Computed values

AMSET (r2SCAN's bands fitted to HSE06's, with spin-orbit coupling) run on PbSn11N16 (P-4m2), temperature: 300, bands: hse06, carriers: electrons, doping: 19 finished: relative contribution of polar optical phonons to electron scattering in the pure crystal at 300 K = 94 %, electron POP scattering rate at 300 K (undoped crystal) = 5.9 per ps, σ (AMSET, ne = 10¹⁹ cm⁻³, T = 300 K) = 1107 S/cm, Seebeck coefficient calculated with AMSET at 300 K and an electron concentration of 10¹⁹ cm⁻³ = -74 uV/K
AMSET (r2SCAN's bands fitted to HSE06's, with spin-orbit coupling) run on sulvanite-type Cu3TaSe4 (P-43m), temperature: 300, bands: hse06, carriers: electrons, doping: 19 finished: relative contribution of polar optical phonons to electron scattering in the pure crystal at 300 K = 62 %, electron POP scattering rate at 300 K (undoped crystal) = 9.7 per ps, Seebeck coefficient calculated with AMSET at 300 K and an electron concentration of 10¹⁹ cm⁻³ = -464 uV/K